* Ca2RhF8 (C2/m): r²SCAN formation energy relative to the convex hull 0.0 meV atom⁻¹, atomisation energy per atom 4.62 eV/atom, mass per unit volume 3.77 g/cm³
* CuPdZr (I4mm): r²SCAN bare intraband plasma frequency ħω_p 4.24 eV, minimum unscreened plasma energy over polarizations 3.73 eV, energy of the lowest-lying plasmon 11.43 eV, onset of interband transitions 0.53 eV, solar energy absorption of an opaque layer 53 %, visible transmittance T_vis at a film thickness of 10 nm 26 %
* ordered RhIn₀.₅Al₀.₅ (P4/mmm): r²SCAN 4d orbital population per Rh atom (occupied states) 8.5, normalized first moment of the occupied Rh 4d projected density of states about EF -2.74 eV, 5s orbital population per In atom (occupied states) 0.9, normalized first moment of the occupied In 5s projected density of states about EF -7.10 eV, 5p orbital population per In atom (occupied states) 2.0, normalized first moment of the occupied In 5p projected density of states about EF -4.30 eV
* HfAg₂BaF₈ (P2/m): r²SCAN pressure derivative of the band gap 3.4 meV/GPa, calculated band-gap deformation potential dE_g/d ln V -0.12 eV, calculated slope of the minimum direct gap vs. ln(V/V0) -0.15 eV, bulk modulus −V(∂P/∂V) 34.3 GPa
* CoW (R3̄m): r²SCAN average Bader charge of W 0.36 e, average Bader charge of Co -0.36 e
* RbSrMnCl5 (C2/c): r2SCAN+U+rVV10 volume 32 Å³ per atom
* PuScCl₅ (C2/c): r2SCAN+rVV10 formation energy -2.4 eV/atom
* FeCsF₄ (P4/nmm): r2SCAN+U shifted to the HSE06 gap ordinary refractive index at 589 nm 1.57, refractive index at 589 nm for light polarized along c 1.60
* BiY₃Li₄Se₈ (R3̄m): r²SCAN principal EFG component Vzz at the Y site -0.54 ×10²¹ V/m², asymmetry parameter of the electric field gradient at Y 0.09, principal EFG component Vzz at the Bi site -3.62 ×10²¹ V/m², asymmetry parameter of the electric field gradient at Bi 0.00, Bi quadrupolar coupling magnitude 36.9 MHz, highest NQR transition frequency for Bi 6.15 MHz
* queitite (Pb₄Zn₂Si₃O₁₅S): r²SCAN formation energy relative to the convex hull 0.0 meV atom⁻¹, atomisation energy per atom 5.03 eV/atom, mass per unit volume 6.10 g/cm³, formation enthalpy with spin-orbit coupling -2.021 eV/atom; vs expt.: density = 6.07 g/cm³ (queitite)
* BiU (R3̄m): r2SCAN+rVV10 average QTAIM atomic volume of U 25.6 Å³, average QTAIM atomic volume of Bi 40.5 Å³
* SnIn₄MgSe₈ (R3m): r2SCAN+rVV10 In 5s projected DOS at the Fermi level (states/eV per In atom) 0.11, In 5p projected DOS at the Fermi level (states/eV per In atom) 0.049, Sn 5s projected DOS at the Fermi level (states/eV per Sn atom) 0.84, Sn 5p projected DOS at the Fermi level (states/eV per Sn atom) 0.018, Se 4p projected DOS at the Fermi level (states/eV per Se atom) 0.26